Simulation summary

Compound	Space group	Case	Method	Frequency below which heat is carried (50%) [cm-1]	Frequency below which heat is carried (90%) [cm-1]
lithium nitridoferrate(III)	No. 72	at 300 kelvin	r2SCAN meta-GGA	134	338
BaSm₂PdO₅	No. 127	at 300 kelvin	r2SCAN meta-GGA	61	275
magnesium monosulfide	No. 186	at 300 kelvin	r2SCAN meta-GGA	95	181
CuMg₂(PO₄)₂	No. 2	at 300 kelvin	r2SCAN meta-GGA	82	205